| formula | symmetry | case | theory | lowest of the three local vibrational mode energies of Cl (host atoms fixed) [meV] | intermediate ħω of the three localized Cl modes in a rigid host lattice [meV] | vibrational quantum hν of Cl in a rigid host (stiffest of three modes) [meV] |
|---|---|---|---|---|---|---|
| Ta2C | P-3m1 | Cl migration by the interstitial mechanism, at rest Cl takes a site of C and pushes that atom out, at the highest saddle for diffusion in three dimensions, Cl next to 6 Ta and 1 C, host C displaced off the lattice sites | r2SCAN | 40 | 48 | 49 |
| VN | P-6m2, No. 187 | Cl_i, most stable site, Cl takes a site of N and pushes that atom out, Cl next to 6 V and 9 N, host N displaced off the lattice sites | r2SCAN | 55 | 57 | 57 |